Simulation summary

Ba<sub>2</sub>MnIr<sub>3</sub>O<sub>12</sub> (space group R-3m, #166) by r2SCAN → density of electronic states at ε<sub>F</sub> 0.29 per eV per atom
ordered Mg<sub>1.5</sub>Zn<sub>0.5</sub>Pt (space group Cmmm, #65) by r2SCAN → density of electronic states at ε<sub>F</sub> 0.30 per eV per atom
CaCu<sub>4</sub>Al (space group Cmmm, #65) by r2SCAN → density of electronic states at ε<sub>F</sub> 0.46 per eV per atom
LaYRh<sub>4</sub>In<sub>2</sub> (space group P-6m2, #187) by r2SCAN → density of electronic states at ε<sub>F</sub> 0.52 per eV per atom